[rVV10] Si in Cmcm: electronic density of states near the Fermi level (within about 0.2 eV) = 0.401 states/eV per atom, ⟨vF⟩ = 14.31 10⁵ m/s
[HSE06] Ti₂PdN in R3̄m, No. 166: electronic density of states near the Fermi level (within about 0.2 eV) = 0.390 states/eV per atom, ⟨vF⟩ = 4.449 10⁵ m/s